Computed values

PBE predicts that WTi (010) in #65 (11.4 Å thick) has an average distance from each atom to its closest neighbor of 2.704 Å, a geometric slab thickness excluding atomic radii of 9.210 Å and a shortest interatomic contact of 2.641 Å.

LDA gives GaAgBeS3 (100) in #2 (9.7 Å thick) an average distance from each atom to its closest neighbor of 2.154 Å, a geometric slab thickness excluding atomic radii of 8.547 Å and a shortest interatomic contact of 1.979 Å.

PBE gives eta-Sn4Au (001) in #68 (10.0 Å thick) an average distance from each atom to its closest neighbor of 2.827 Å, a geometric slab thickness excluding atomic radii of 8.927 Å and a shortest interatomic contact of 2.769 Å.

PBE gives the (11-20) surface of MgRuN2 in R3m (9.8 Å film) an average distance from each atom to its closest neighbor of 1.908 Å, a geometric slab thickness excluding atomic radii of 8.557 Å and a shortest interatomic contact of 1.769 Å.

PBEsol gives the (11-20) surface of Al5P3As2 in R3m (7.9 Å film) an average distance from each atom to its closest neighbor of 2.358 Å, a geometric slab thickness excluding atomic radii of 6.586 Å and a shortest interatomic contact of 2.324 Å.

PBE predicts that rock-salt ZrN (110) (8.1 Å thick) has an average distance from each atom to its closest neighbor of 2.193 Å, a geometric slab thickness excluding atomic radii of 6.318 Å and a shortest interatomic contact of 2.166 Å.

LDA gives a (001) film of MoPt (about 10 Å thick ({10-10} on the underlying hexagonal axes), with Ir for the outermost Pt) an average distance from each atom to its closest neighbor of 2.641 Å and a separation of the outermost nuclei along the surface normal of 7.735 Å.

PBEsol gives Al3Ag (11-20) in #187 (7.2 Å thick) an average distance from each atom to its closest neighbor of 2.689 Å, a geometric slab thickness excluding atomic radii of 5.667 Å and a shortest interatomic contact of 2.677 Å.

PBE gives WTa4C5 (100) in #87 (14.1 Å thick) an average distance from each atom to its closest neighbor of 2.130 Å, a geometric slab thickness excluding atomic radii of 13.51 Å and a shortest interatomic contact of 2.031 Å.

PBEsol gives the (11-20) surface of ScAlCTe in R3m (15.2 Å film) an average distance from each atom to its closest neighbor of 2.135 Å, a geometric slab thickness excluding atomic radii of 14.65 Å and a shortest interatomic contact of 1.851 Å.

PBEsol predicts that the (110) surface of PtIn2 in Fm-3m (6.8 Å film) has an average distance from each atom to its closest neighbor of 2.729 Å, a geometric slab thickness excluding atomic radii of 4.633 Å and a shortest interatomic contact of 2.690 Å.

PBEsol gives CoPdO2 delafossite (11-20) (7.0 Å thick) an average distance from each atom to its closest neighbor of 1.877 Å, a geometric slab thickness excluding atomic radii of 5.585 Å and a shortest interatomic contact of 1.825 Å.

LDA predicts that CsICl2 (11-20) in #166 (9.0 Å thick) has an average distance from each atom to its closest neighbor of 2.764 Å, a geometric slab thickness excluding atomic radii of 6.206 Å and a shortest interatomic contact of 2.532 Å.

PBEsol gives the (100) surface of Sn2SeTe in C2/m (14.2 Å film) an average distance from each atom to its closest neighbor of 2.899 Å, a geometric slab thickness excluding atomic radii of 13.27 Å and a shortest interatomic contact of 2.783 Å.

PBEsol gives TiSi (010) in #65 (8.3 Å thick) an average distance from each atom to its closest neighbor of 2.620 Å, a geometric slab thickness excluding atomic radii of 6.173 Å and a shortest interatomic contact of 2.619 Å.

PBEsol gives the (11-20) surface of HfZrSe4 in R-3m (9.9 Å film) an average distance from each atom to its closest neighbor of 2.615 Å, a geometric slab thickness excluding atomic radii of 9.128 Å and a shortest interatomic contact of 2.600 Å.

PBE+D3(BJ) gives a 2D form of ordered HfSe1.5Te0.5 in #8 (1 monolayer) an average distance from each atom to its closest neighbor of 2.703 Å, a separation of the outermost nuclei along the surface normal of 3.439 Å, a cell parameter a of 3.768 Å and a unit cell dimension b of 6.535 Å.

PBE+D3(BJ) predicts that a 2D form of HfSeTe in #156 (4-layer slab) has an average distance from each atom to its closest neighbor of 2.734 Å, a separation of the outermost nuclei along the surface normal of 22.53 Å and an average layer spacing d_avg of 6.383 Å.

PBEsol predicts that HgCdSeTe (11-20) in #160 (8.9 Å thick) has an average distance from each atom to its closest neighbor of 2.645 Å, a geometric slab thickness excluding atomic radii of 7.467 Å and a shortest interatomic contact of 2.592 Å.

r2SCAN gives Zn4Mg2S3Te3 (010) in #8 (18.5 Å thick) an average distance from each atom to its closest neighbor of 2.414 Å, a geometric slab thickness excluding atomic radii of 17.65 Å and a shortest interatomic contact of 2.242 Å.

r2SCAN+D3(BJ) predicts that a 2D form of BiSbTe3 in #12 (1 monolayer) has an average distance from each atom to its closest neighbor of 3.039 Å, a separation of the outermost nuclei along the surface normal of 7.503 Å, a cell parameter a of 4.314 Å and a unit cell dimension b of 7.492 Å.

PBE predicts that ordered In0.5Ga0.5N (11-20) in #156 (8.5 Å thick) has an average distance from each atom to its closest neighbor of 1.979 Å, a geometric slab thickness excluding atomic radii of 7.138 Å and a shortest interatomic contact of 1.866 Å.

r2SCAN predicts that Cd2BaP2 (10-11) in #164 (10.3 Å thick) has an average distance from each atom to its closest neighbor of 2.742 Å, a geometric slab thickness excluding atomic radii of 7.787 Å and a shortest interatomic contact of 2.575 Å.

PBEsol predicts that a (110) film of CuGaAl (about 8 Å thick, with Zn for the outermost Al) has an average distance from each atom to its closest neighbor of 2.443 Å, a separation of the outermost nuclei along the surface normal of 5.990 Å and a substituent–host nearest-neighbor distance in the film of 2.430 Å.